Computed values

According to r2SCAN molecular dynamics, the recoil ejection of O from the surface of bare hexagonal La2O3(0001) (kick along the outward normal to the O atom, which has 3 O-La bonds to the surface and is outermost, 1.20 nm² cell at 0 K, one trajectory after a recoil of 10.56 eV) has a vertical rise Δz of O at 48.08 fs of 3.56 Å and a vertical rise Δz of O at 57.44 fs of 4.01 Å.

At the r2SCAN molecular dynamics level, the recoil ejection of O from the surface of initially bare Al(110), then modified (added O: 17.8 per nm²) (kick along the outward normal to the O atom, which has 2 O-Al bonds to the surface and is outermost, 0.90 nm² cell at 0 K, one trajectory after a recoil of 10.77 eV) shows a vertical rise Δz of O at 4.84 fs of 0.54 Å, a vertical rise Δz of O at 10.46 fs of 1.07 Å, a vertical rise Δz of O at 16.51 fs of 1.50 Å, a vertical rise Δz of O at 26.49 fs of 2.02 Å, a vertical rise Δz of O at 39.3 fs of 2.55 Å and a vertical rise Δz of O at 55.28 fs of 3.06 Å.